Ca2Au3Zn14 (R-3m) was studied in r2SCAN meta-GGA, where its calculated band gap equals 0.0 eV.

Within r2SCAN meta-GGA, ZnSn2Sb2 (P-3m1) is found to have an energy of formation of 0.1 eV per atom.

NaAc3SnS7 (P63) was studied in r2SCANh, where its net moment equals 0.0 μB per atom.

CdSeO3·H2O (Ama2) was studied in r2SCAN+D4, where its energy of formation equals -1.1 eV per atom.